* AgBiIn (110) surface (F-43m, no. 216), t_film = 7.2 Å: PET-OMAD-S (machine-learned potential) surface energy 0.49 J/m2
* Pt5WZn4 (110) surface (P4/mmm, no. 123), t_film = 5.9 Å: PET-OMat-S (machine-learned potential) surface energy 1.73 J/m2
* MgZnSe2 (Pmc21), (010) surface, 21.3 Å film: GGA-PBEsol surface energy 0.45 J/m2
* Mo5TaW4 (101) surface (P4/mmm, no. 123), t_film = 9.3 Å: HSE (remark: doubtful: it includes the strain energy of another functional's geometry) surface energy 3.99 J/m2